| formula | symmetry | case | functional | remark | result |
|---|---|---|---|---|---|
| ScLuAl2O6 | No. 121 | - | DFT-r2SCAN | - | lowest Γ-point phonon frequency excluding acoustic modes (imaginary reported as negative) -253.1 1/cm |
| NiPt | No. 166 | - | MACE-MPA-0 (machine-learned potential) | - | total energy with respect to the P4/mmm structure 43.27 meV per atom |
| VCo2NiSi2 | No. 31 | - | DFT-r2SCAN | - | N(E) within ~0.4 eV of EF 0.917 states/eV per atom |
| GaIn2BP4 | Pm | - | DFT-PBE | doubtful: the gap is so narrow that the bands may be inverted | electron effective mass m* 0.13 mₑ |
| BiSb | Fm-3m | - | PBE+D4 | doubtful | N(E) within ~0.2 eV of EF 0.229 states/eV per atom |
| LaPb2TaO6 | C2/m | - | LAK | - | direction-averaged hole mass mh (harmonic mean) 0.915 mₑ |
| W3Ge2Si4 | No. 42 | - | DFT-PBE | - | N(E) within ~0.2 eV of EF 0.117 states/eV per atom |
| RbLaCuO3 | No. 44 | at 2 GPa | DFT-PBEsol | - | unit-cell edge length a 3.625 Å; lattice parameter b 4.025 Å; unit-cell edge length c 12.27 Å; ρ_calc 6.231 g/cm^3; average nearest-neighbor distance 2.096 Å; min. La–1NN distance 2.226 Å |
| W2SeTe3 | No. 164 | - | rVV10 | - | bulk modulus K 43 GPa |
| α-LiAlO2 | - | under uniaxial strain of -1.5% in the [0001] direction | RPBE | without LO-TO splitting | highest phonon wavenumber at q = 0 (without LO–TO splitting) 697 1/cm |
| theta-TaN | - | under uniaxial strain of +2.4% in the [1-100] direction | MACE-MPA-0 (machine-learned potential) | - | strain energy per atom 10.28 meV per atom; axial stress under uniaxial loading (tensile positive) 12.81 GPa |
| TiWCP | P-6m2 | - | DFT-PBE | - | unit-cell edge length a 3.188 Å; unit-cell edge length c 11.43 Å; ρ_calc 9.073 g/cm^3; average nearest-neighbor distance 2.251 Å; min. C–1NN distance 2.159 Å; maximum first-shell C–neighbour separation r_max 2.168 Å |